* Ta4Ge (P1): r2SCAN formation energy from the elements -0.21 eV/atom
* SrCuMn2O5 (Pnma): r2SCAN net spin moment 0.00 Bohr magnetons per atom
* RuO2 (P42/mnm), double counting: following, bands: r2scan, kelvin: 600: r2SCAN+DMFT at 600 K magnetic-ion contribution to the states at the poorer edge of the DMFT gap (0 if there is no gap or a wide band sets it) 0.00 %
* Li4NiCuN2 (P-3m1), (10-10) surface: r2SCAN electron work function 2.09 eV
* Ba2V3(PF6)F18 (R32): HSE06 calculated band-gap energy 5.05 eV
* orthorhombic Zn3SnSe5 (C2221), compare: mixture: BEEF-vdW energy of formation ΔEf at the BEEF-vdW level -0.587 eV/atom, Bayesian error estimate for the energy of formation (BEEF-vdW) 0.049 eV/atom, ensemble uncertainty of the reaction energy for formation from the competing phases 22 meV/atom, fraction of the ensemble in which it is lower in energy than the mixture of competing phases 40 %
* (1 1 1)-oriented orthorhombic Ca(BrO3)2 surface (Fdd2): r2SCAN surface energy σ 0.35 J/m2
* orthorhombic Cs2XeF6 (Cmce): r2SCAN volumetric mass density 4.04 g/cm³, energy relative to competing phases 161 meV/atom, cohesive energy (E_coh) 2.30 eV/atom